Calculated properties

tetragonal Ba2SnPbO6 [P4/mmm] / MACE-MPA-0 (machine-learned potential) / volume: 16 Å³ per atom
monoclinic KScCd2F8 [Cm], +1.5% uniaxial deformation along [010] / DFT-PBE / volume: 19 Å³ per atom